Calculations on hexagonal Hf4C2AsSe (11-20) (P-6m2) (5.1 Å film) with GGA-PBEsol yield a specific surface energy of 2.39 J m⁻².
With rMS-RPBEl, we obtain for orthorhombic Ti3Ru (010) (Immm) (6.7 Å film) (remark: doubtful: it includes the strain energy of another functional's geometry) a specific surface energy of 2.19 J m⁻².
Calculations on monoclinic ZrTiTe3 (010) (P2_1/m) (9.5 Å film) with vdW-DF3-opt2 (remark: doubtful: it includes the strain energy of another functional's geometry) yield a specific surface energy of 0.79 J m⁻².
With r2SCAN+SOC, we obtain for orthorhombic LuPtAl (100) (Pnma) (10.0 Å film) (remark: doubtful: it includes the strain energy of another functional's geometry) a specific surface energy of 1.60 J m⁻².